With r²SCAN, we obtain for FeGeSi$_{30}$ (P1) a V/N of 20 Å3/atom.
Calculations on PbCu$_{2}$GeS$_{4}$ (P3$_{1}$21) with HSE yield a V/N of 21 Å3/atom.